First-principles data

Within HSE06, ZnTe (zinc telluride) (biaxial ε<sub>∥</sub> = -1.5%, (001) plane) is found to have a calculated minimum direct band gap of 2.297 eV. Experimentally, unstrained ZnTe (cubic, F-43m) has a band gap of 2.26 eV (300 K).